When the Pb(Zr) defect (14-fold site) in AlNZr3 (No. 63) (dopant: Pb, 16.7%) is calculated with SG4, the near-Fermi-level density of states (DOS, window half-width ≈ 0.4 eV) is 0.604 states/eV per atom.
We ran DFT (PBEsol) on the (100) surface plane of AsPU (No. 129) (thickness t = 9.5 Å) and found that its electron work function is 3.85 eV.
We ran DFT (r2SCAN) on the (010) surface plane of Ga2InPSb2 (No. 8) (thickness t = 6.4 Å) and found that its conduction band minimum below the vacuum level is 4.54 eV.
When Cu2LaNi (No. 160) is calculated with GAM, the near-Fermi-level density of states (DOS, window half-width ≈ 0.4 eV) is 0.723 states/eV per atom.
We ran SG4 on the neutral Va(Se) defect (next to 3 Ba and 3 La) in BaLa2Se3 (No. 164) (24-site supercell) and found that its near-Fermi-level density of states (DOS, window half-width ≈ 0.4 eV) is 0.546 states/eV per atom.
When a freestanding sheet of Cl6Na2Zr (No. 148) (1-layer) is calculated with HSEsol, the VBM depth below vacuum is 9.16 eV.
When a (110) film of ScAuAgGa (about 9 Å thick, with Li for the outermost Ag) is calculated with BEEF-vdW, the electron work function is 3.21 eV.
When the (10-10) surface of La2Cu6P3 (P-62m) (18.5 Å film) is calculated with BEEF-vdW, the electron work function is 3.15 eV.
When the (11-20) surface plane of Cl6LiPbRb (No. 149) (thickness t = 6.6 Å) is calculated with DFT (LDA), the computed direct gap E_g,dir is 1.656 eV.
We ran hybrid DFT (HSE06) on Si3Ge2Sn (I-4m2) and found that its volume is 23.1 Å^3/atom.
When a freestanding sheet of Mo2S4Te2W (No. 8) (N = 2 layers) is calculated with r2SCAN+D3(BJ) (remark: doubtful), the conduction-band effective mass is 0.52 mₑ.
We ran DFT (PBEsol) on the Mg(Pb) defect in Pb3Zr5 (No. 193) (substituted fraction x = 1/12) and found that its near-Fermi-level density of states (DOS, window half-width ≈ 0.4 eV) is 0.726 states/eV per atom.